{"compound": "CH3CHCH2 on Cu(111)", "method": "rev-vdW-DF2", "shortest interfacial C–Cu bond, adsorbate C to surface Cu [Å]": 2.30, "longest C-H bond length in the adsorbate [Å]": 1.10, "longest C-C bond length in the adsorbate [Å]": 1.50}